Simulation summary

Within DFT (r2SCAN), a (001)-oriented vanadium monophosphide surface (I41md) is found to have a γ_surf of 2.5 J m-2.
Bi4O7 (Cmcm) was studied in DFT (r2SCAN), where its ΔE_f equals -1.2 eV per atom.
CFe2Mn3Si (Fd-3m) was studied in DFT (r2SCAN), where its shear elastic modulus equals 97 GPa and its E-modulus equals 228 GPa.
In2SbSe5 (C2/m) (non-spin-polarized) was studied in r2SCAN+rVV10, where its theoretical band gap E_g equals 0.3 eV.
Within DFT (r2SCAN), InSn2V9 (P42/mmc) is found to have a maximum local moment m_max of 1.58 μ_B, a saturation magnetization of 0.00 T, an absolute spin polarisation at the Fermi level of 0.00 % and a ferromagnetic stabilization energy relative to the lowest competing magnetic order of -81 meV per magnetic atom.
La2MoN3 (P21/m) was studied in DFT (r2SCAN), where its ρ_calc equals 7.72 g cm⁻³, its E_coh per atom equals 5.87 eV per atom and its density of states at the Fermi energy equals 0.375 per eV per atom.
Ag2CoF3O4S (P1) was studied in DFT (r2SCAN), where its V/N equals 13 Å³ per atom.
a (21-33)-oriented Mo4Nb2W3 surface (P-3m1) was studied in DFT (r2SCAN), where its E_vac − E_F equals 4.0 eV.
MgGa2GeN4 (Pmn21) was studied in DFT (r2SCAN), where its total magnetic moment per atom equals 0.0 Bohr magnetons per atom.
The (105) surface of Cm6NiSb2 (Immm) was studied in DFT (r2SCAN), where its γ_surf equals 0.9 J m-2.
Within DFT (r2SCAN), C27CoHf20Zr6 (Fm-3m) is found to have a shear elastic modulus of 182 GPa and an E-modulus of 437 GPa.
Al3Co8Fe4P (Pm-3m) was studied in DFT (r2SCAN), where its shear elastic modulus equals 118 GPa and its E-modulus equals 299 GPa.
CsCl-type HfOs was studied in r2SCAN+rVV10, where its K_0 equals 242 GPa.
Mn3Te4Zn (I-42m) was studied in hybrid DFT (HSE06), where its theoretical minimum direct band gap equals 2.79 eV.
AlBaNiSi2 (R-3m) was studied in DFT (r2SCAN), where its ΔE_f equals -0.5 eV per atom.
Within r2SCAN+DMFT at 600 K with a fixed double counting, paramagnetic, Fe2MnV4 (I4/mmm) (double counting: fixed, bands: r2scan, kelvin: 600) is found to have a DMFT spectral gap in the paramagnetic state of 0.0 eV, a largest long-lived local moment along one axis in paramagnetic DMFT of 0.84 μ_B and a maximum root-mean-square z component of the instantaneous local moment in DMFT of 1.91 μ_B.
BaZrNbSe5 (P1) was studied in DFT (r2SCAN), where its ΔE_f equals -1.5 eV per atom.
As2BaGe2 (P42mc) was studied in DFT (r2SCAN), where its ΔE_f equals -0.6 eV per atom.
Within r2SCAN+rVV10, AgF2O2P (Pnma) (non-spin-polarized) is found to have a V/N of 13 Å³ per atom.
Fe4Ge3Hf2Nb2Si4 (Cmm2) was studied in DFT (r2SCAN), where its shear elastic modulus equals 55 GPa and its E-modulus equals 146 GPa.
Within r2SCAN+U, TiRuO3 (R3c) is found to have a V/N of 10 Å³ per atom.
Within DFT (r2SCAN), La3Au5Si2 (P4/mmm) (remark: the magnetic order is undecided) is found to have a total magnetic moment per atom of 0.1 Bohr magnetons per atom.
Al3Be6Ca2P9Sr (P63) was studied in DFT (r2SCAN), where its ΔE_f equals -0.7 eV per atom.
Within r2SCAN+U, Ag2HfVO5 (Pna21) is found to have a V/N of 15 Å³ per atom.